double perovskite La2FeCrO6 (space group P21/c) was studied in r²SCAN+U, where its net magnetic moment μ equals 0.20 μ_B/atom.
Within r²SCAN+U, Li4FeAuCl8 (space group Cmmm) is found to have a largest local moment of 4.02 μ_B, a magnetization of 0.00 T and an energy of the lowest non-ferromagnetic order relative to the ferromagnetic state of -10.7 meV per magnetic atom.